Simulation summary

Crystal, Space group, Theory, Result
BaIrSi, P4/nmm, optB86b-vdW, volume per atom 26.9 Å^3/atom
orthorhombic AlNaTe2, #33, HSEsol, theoretical lowest direct bandgap 3.23 eV; theoretical band gap including spin-orbit coupling 2.95 eV; density ρ 3.77 g/cc; formation energy ΔEcp relative to the most competing phases 21 meV per atom